DFT results

## amorphous Ga2O3 (a-Ga2O3), O atom (bonded to 3 Ga; 3.80 Å from the defect) at an O vacancy (charge +2; the missing O was bonded to 4 Ga; nearest metals Ga at 2.0 Å, Ga at 2.1 Å, Ga at 2.5 Å, Ga at 2.7 Å and Ga at 3.1 Å)
DFT (r2SCAN) results
remark: such values missed their lab check; a learned potential made the glass
¹⁷O quadrupolar coupling constant C_Q: 6.68 MHz
EFG tensor asymmetry: 0.44

## In-Zn-O in the amorphous phase (In:Zn at. ratio 1:5), O atom (bonded to 4 Zn at 1.96 to 2.03 Å), non-defective cell, melt-quench realization 5
DFT (r2SCAN) results
remark: such values missed their lab check; a learned potential made the glass
¹⁷O quadrupolar coupling constant C_Q: 2.45 MHz
EFG tensor asymmetry: 0.57

## amorphous In-Ga-Zn oxide (In:Ga:Zn = 1:4:1), O atom (bonded to 3 Ga; 2.70 Å from the defect) at interstitial H (charge -1; as a hydroxyl; nearest metals Ga at 2.5 Å, Zn at 2.5 Å, Ga at 2.5 Å, Ga at 2.5 Å and Ga at 2.7 Å)
LAK on r2SCAN geometries results
remark: such values missed their lab check; a learned potential made the glass; metals trap two of the electrons, and in HSE06 such forms are almost never as stable as charge +1; includes a lasting rearrangement of the glass
¹⁷O quadrupolar coupling constant C_Q: 5.10 MHz

## amorphous mixed oxide of indium, gallium and zinc in the atomic proportions 10:1:1, O atom (bonded to 3 In; 2.71 Å from the defect) at an O vacancy (charge 0; the missing O was bonded to 4 In; nearest metals In at 1.5 Å, In at 1.9 Å, In at 2.4 Å, In at 2.6 Å and In at 3.7 Å)
DFT (r2SCAN) results
remark: such values missed their lab check; a learned potential made the glass; includes a lasting rearrangement of the glass
¹⁷O quadrupolar coupling constant C_Q: 4.39 MHz
EFG tensor asymmetry: 0.54

## Ga-Zn-O in the amorphous phase (Ga:Zn at. ratio 2:1), O atom (bonded to 2 Ga and 1 Zn; 2.79 Å from the defect) at an O vacancy with one H 2.2 Å away (charge -1; as H on metal; the missing O was bonded to 2 Ga and 1 Zn; the metals nearest to the vacant site are Ga at 1.2 Å, Zn at 1.9 Å, Ga at 2.4 Å, Ga at 2.7 Å and Zn at 3.1 Å)
DFT (r2SCAN) results
remark: such values missed their lab check; a learned potential made the glass; metals trap two of the electrons
¹⁷O quadrupolar coupling constant C_Q: 5.96 MHz
EFG tensor asymmetry: 0.73

## amorphous mixed oxide of indium, gallium and zinc in the atomic proportions 2:1:3, O atom (bonded to 2 In and 2 Zn at 1.96 to 2.31 Å), non-defective cell, melt-quench realization 7
DFT (r2SCAN) results
remark: such values missed their lab check; a learned potential made the glass
¹⁷O quadrupolar coupling constant C_Q: 1.46 MHz
EFG tensor asymmetry: 0.35

## amorphous mixed oxide of indium, gallium and zinc in the atomic proportions 1:1:2, O atom (bonded to 1 In, 1 Ga and 2 Zn; 2.75 Å from the defect) at an O vacancy holding two H (charge 0; as two H on metals; the missing O was bonded to 2 In and 2 Zn; nearest metals Zn at 1.8 Å, In at 2.2 Å, In at 2.4 Å, Zn at 2.6 Å and Ga at 3.3 Å)
LAK on r2SCAN geometries results
remark: such values missed their lab check; a learned potential made the glass
¹⁷O quadrupolar coupling constant C_Q: 1.67 MHz

## In-Zn-O in the amorphous phase (In:Zn at. ratio 5:1), O atom (bonded to 4 In; 3.31 Å from the defect) at an O vacancy holding one H (charge +1; as H on metal; the missing O was bonded to 3 In; nearest metals In at 1.9 Å, In at 2.0 Å, In at 2.1 Å, In at 3.6 Å and In at 3.7 Å)
LAK on r2SCAN geometries results
remark: such values missed their lab check; a learned potential made the glass
¹⁷O quadrupolar coupling constant C_Q: -2.53 MHz

## In-Ga-O in the amorphous phase (In:Ga at. ratio 2:1), O atom (bonded to 2 In and 2 Ga; 3.79 Å from the defect) at interstitial H (charge -1; as a hydroxyl; nearest metals Ga at 2.4 Å, In at 2.6 Å, Ga at 2.8 Å, In at 3.0 Å and In at 3.1 Å)
DFT (r2SCAN) results
remark: such values missed their lab check; a learned potential made the glass; metals trap two of the electrons, and in HSE06 such forms are almost never as stable as charge +1
¹⁷O quadrupolar coupling constant C_Q: 3.92 MHz
EFG tensor asymmetry: 0.80

## In-Ga-O in the amorphous phase (In:Ga at. ratio 1:5), O atom (bonded to 1 In and 2 Ga; 2.69 Å from the defect) at an O vacancy holding one H (charge -1; as H on metal; the missing O was bonded to 1 In and 2 Ga; nearest metals Ga at 1.6 Å, Ga at 2.0 Å, In at 2.2 Å, Ga at 3.3 Å and Ga at 3.3 Å)
DFT (r2SCAN) results
remark: such values missed their lab check; a learned potential made the glass; metals trap two of the electrons, and in HSE06 such forms are almost never as stable as charge +1
¹⁷O quadrupolar coupling constant C_Q: 3.95 MHz
EFG tensor asymmetry: 0.15

## amorphous In2O3 (a-In2O3), O atom (bonded to 4 In; 1.97 Å from the defect) at interstitial H (charge -1; as a hydroxyl; nearest metals In at 2.6 Å, In at 2.7 Å, In at 2.7 Å, In at 2.7 Å and In at 2.9 Å)
HSE06 on r2SCAN geometries results
remark: such values missed their lab check; a learned potential made the glass; it may ionize in a larger cell; metals trap two of the electrons, and in HSE06 such forms are almost never as stable as charge +1; the sign means little, as η is near 1
¹⁷O quadrupolar coupling constant C_Q: -2.89 MHz

## amorphous mixed oxide of indium, gallium and zinc in the atomic proportions 2:3:1, O atom (bonded to 1 In and 2 Ga; 3.29 Å from the defect) at an O vacancy (charge +2; the missing O was bonded to 2 In and 2 Ga; nearest metals Ga at 2.4 Å, In at 2.5 Å, Ga at 2.6 Å, In at 2.9 Å and In at 3.6 Å)
DFT (r2SCAN) results
remark: such values missed their lab check; a learned potential made the glass
¹⁷O quadrupolar coupling constant C_Q: 6.62 MHz
EFG tensor asymmetry: 0.25

## In-Ga-O in the amorphous phase (In:Ga at. ratio 3:1), O atom (bonded to 4 In; 2.94 Å from the defect) (the higher in coupling of 2 such) at an O vacancy holding two H (charge 0; as two H on metals; the missing O was bonded to 4 In; nearest metals In at 2.2 Å, In at 2.2 Å, In at 2.2 Å, In at 2.4 Å and In at 3.7 Å)
DFT (r2SCAN) results
remark: such values missed their lab check; a learned potential made the glass
¹⁷O quadrupolar coupling constant C_Q: 2.05 MHz
EFG tensor asymmetry: 0.73

## amorphous mixed oxide of indium, gallium and zinc in the atomic proportions 1:2:1, O atom (bonded to 1 In, 1 Ga and 1 Zn at 1.81 to 2.48 Å), non-defective cell, melt-quench realization 6
HSE06 on r2SCAN geometries results
remark: such values missed their lab check; a learned potential made the glass
¹⁷O quadrupolar coupling constant C_Q: -4.76 MHz

## In-Ga-O in the amorphous phase (In:Ga at. ratio 1:2), O atom (bonded to 2 In and 1 Ga at 1.83 to 2.26 Å), non-defective cell, melt-quench realization 4
HSE06 on r2SCAN geometries results
remark: such values missed their lab check; a learned potential made the glass
¹⁷O quadrupolar coupling constant C_Q: 6.64 MHz

## Ga-Zn-O in the amorphous phase (Ga:Zn at. ratio 5:1), O atom (bonded to 2 Ga and 1 Zn; 3.38 Å from the defect) at interstitial H (charge +1; as a hydroxyl; nearest metals Ga at 2.3 Å, Ga at 2.4 Å, Ga at 2.7 Å, Ga at 2.9 Å and Ga at 3.0 Å)
HSE06 on r2SCAN geometries results
remark: such values missed their lab check; a learned potential made the glass; the sign means little, as η is near 1
¹⁷O quadrupolar coupling constant C_Q: -4.91 MHz

## Ga-Zn-O in the amorphous phase (Ga:Zn at. ratio 1:2), O atom (bonded to 1 Ga and 3 Zn; 2.68 Å from the defect) at an O vacancy (charge 0; the missing O was bonded to 1 Ga and 3 Zn; nearest metals Zn at 1.4 Å, Ga at 1.7 Å, Zn at 2.5 Å, Zn at 2.7 Å and Zn at 2.8 Å)
HSE06 on r2SCAN geometries results
remark: such values missed their lab check; a learned potential made the glass
¹⁷O quadrupolar coupling constant C_Q: -1.27 MHz

## amorphous mixed oxide of indium, gallium and zinc in the atomic proportions 3:1:1, O atom (bonded to 2 In and 1 Ga; 3.96 Å from the defect) at an O vacancy holding one H (charge -1; as H on metal; the missing O was bonded to 3 In and 1 Zn; nearest metals In at 2.0 Å, Zn at 2.2 Å, In at 2.3 Å, In at 2.3 Å and Ga at 3.0 Å)
LAK on r2SCAN geometries results
remark: such values missed their lab check; a learned potential made the glass; it may ionize in a larger cell; metals trap two of the electrons, and in HSE06 such forms are almost never as stable as charge +1; includes a lasting rearrangement of the glass
¹⁷O quadrupolar coupling constant C_Q: 4.17 MHz

## amorphous mixed oxide of indium, gallium and zinc in the atomic proportions 4:1:1, O atom (bonded to 3 In and 1 Zn; 2.80 Å from the defect) at an O vacancy (charge +2; the missing O was bonded to 2 In and 1 Ga; nearest metals Ga at 2.2 Å, In at 2.3 Å, In at 2.4 Å, Zn at 3.0 Å and In at 3.0 Å)
HSE06 on r2SCAN geometries results
remark: such values missed their lab check; a learned potential made the glass; includes a lasting rearrangement of the glass
¹⁷O quadrupolar coupling constant C_Q: -3.03 MHz

## amorphous mixed oxide of indium, gallium and zinc in the atomic proportions 3:2:1, O atom (bonded to 1 In, 1 Ga and 1 Zn at 1.91 to 2.09 Å), non-defective cell, melt-quench realization 5
HSE06 on r2SCAN geometries results
remark: such values missed their lab check; a learned potential made the glass
¹⁷O quadrupolar coupling constant C_Q: 3.73 MHz

## amorphous mixed oxide of indium, gallium and zinc in the atomic proportions 1:3:6, O atom (bonded to 4 Zn; to 5 Zn without the defect; 1.67 Å from the defect) at an O vacancy (charge +2; the missing O was bonded to 1 In and 3 Zn; nearest metals Zn at 2.0 Å, Zn at 2.0 Å, In at 2.4 Å, Zn at 2.5 Å and Zn at 2.9 Å)
HSE06 on r2SCAN geometries results
remark: such values missed their lab check; a learned potential made the glass
¹⁷O quadrupolar coupling constant C_Q: -2.49 MHz

## In-Ga-O in the amorphous phase (In:Ga at. ratio 1:1), O atom (bonded to 2 In and 1 Ga at 1.84 to 2.13 Å), non-defective cell, melt-quench realization 8
HSE06 on r2SCAN geometries results
remark: such values missed their lab check; a learned potential made the glass
¹⁷O quadrupolar coupling constant C_Q: 5.78 MHz

## In-Zn-O in the amorphous phase (In:Zn at. ratio 2:1), O atom (bonded to 2 In and 2 Zn at 1.95 to 2.42 Å), non-defective cell, melt-quench realization 3
DFT (r2SCAN) results
remark: such values missed their lab check; a learned potential made the glass; the sign means little, as η is near 1
¹⁷O quadrupolar coupling constant C_Q: 1.68 MHz
EFG tensor asymmetry: 0.91

## amorphous In-Ga-Zn oxide (In:Ga:Zn = 1:3:2), O atom (bonded to 1 In, 1 Ga and 1 Zn; 2.85 Å from the defect) at an O vacancy holding one H (charge +1; as H on metal; the missing O was bonded to 2 In and 1 Ga; nearest metals In at 1.9 Å, In at 2.1 Å, Ga at 2.8 Å, Zn at 3.3 Å and Ga at 3.4 Å)
LAK on r2SCAN geometries results
remark: such values missed their lab check; a learned potential made the glass
¹⁷O quadrupolar coupling constant C_Q: 4.73 MHz

## amorphous mixed oxide of indium, gallium and zinc in the atomic proportions 2:1:2, O atom (bonded to 2 In and 1 Ga; 3.59 Å from the defect) at interstitial H (charge -1; as a hydroxyl; nearest metals Ga at 2.3 Å, Ga at 2.5 Å, Ga at 2.6 Å, Zn at 2.6 Å and In at 2.6 Å)
HSE06 on r2SCAN geometries results
remark: such values missed their lab check; a learned potential made the glass; metals trap two of the electrons, and in HSE06 such forms are almost never as stable as charge +1; includes a lasting rearrangement of the glass
¹⁷O quadrupolar coupling constant C_Q: 6.21 MHz

## In-Zn-O in the amorphous phase (In:Zn at. ratio 1:2), O atom (of a hydroxyl; neighbours Zn at 1.97 Å (which has 4 O), Zn at 2.19 Å (5 O); H at 0.976 Å; 0.98 Å from the defect) at interstitial H (charge -1; as a hydroxyl; nearest metals Zn at 2.4 Å, Zn at 2.5 Å, Zn at 2.5 Å, Zn at 2.5 Å and In at 3.1 Å)
HSE06 on r2SCAN geometries results
remark: such values missed their lab check; a learned potential made the glass; it may ionize in a larger cell; metals trap two of the electrons, and in HSE06 such forms are almost never as stable as charge +1; includes a lasting rearrangement of the glass
¹⁷O quadrupolar coupling constant C_Q: -5.53 MHz
EFG tensor asymmetry: 0.70

## Ga-Zn-O in the amorphous phase (Ga:Zn at. ratio 1:1), O atom (bonded to 1 Ga and 3 Zn; 3.20 Å from the defect) at an O vacancy holding one H (charge -1; as H on metal; the missing O was bonded to 2 Ga and 1 Zn; nearest metals Ga at 1.9 Å, Zn at 2.1 Å, Ga at 2.6 Å, Zn at 3.0 Å and Zn at 3.1 Å)
HSE06 on r2SCAN geometries results
remark: such values missed their lab check; a learned potential made the glass; metals trap two of the electrons
¹⁷O quadrupolar coupling constant C_Q: -2.34 MHz

## In-Zn-O in the amorphous phase (In:Zn at. ratio 1:3), O atom (bonded to 4 Zn; 2.41 Å from the defect) at interstitial H (charge +1; as a hydroxyl; nearest metals Zn at 2.4 Å, Zn at 2.4 Å, Zn at 2.6 Å, Zn at 2.6 Å and In at 2.6 Å)
DFT (r2SCAN) results
remark: such values missed their lab check; a learned potential made the glass
¹⁷O quadrupolar coupling constant C_Q: -1.86 MHz
EFG tensor asymmetry: 0.73

## melt-quenched amorphous InGaZnO4 (quench rate 3 K/ps), O atom (bonded to 3 In and 1 Zn; 2.83 Å from the defect) at an O vacancy (charge +2; the missing O was bonded to 2 In, 1 Ga and 1 Zn; nearest metals Zn at 2.3 Å, Ga at 2.3 Å, In at 2.4 Å, In at 2.4 Å and Zn at 3.7 Å)
LAK on r2SCAN geometries results
remark: such values missed their lab check; a learned potential made the glass
¹⁷O quadrupolar coupling constant C_Q: -1.80 MHz

## amorphous mixed oxide of indium, gallium and zinc in the atomic proportions 5:1:6, O atom (bonded to 3 In and 1 Zn at 1.95 to 2.44 Å), non-defective cell, melt-quench realization 7
HSE06 on r2SCAN geometries results
remark: such values missed their lab check; a learned potential made the glass
¹⁷O quadrupolar coupling constant C_Q: 4.03 MHz